With r²SCAN-D4, we obtain for the Hf site in siliceous merlinoite with 1 Ge atoms an E_bind(H2O) of 90.7 kJ/mol, a mass density of 2.06 g/cm^3 and a pore limiting diameter of 2.8 Å.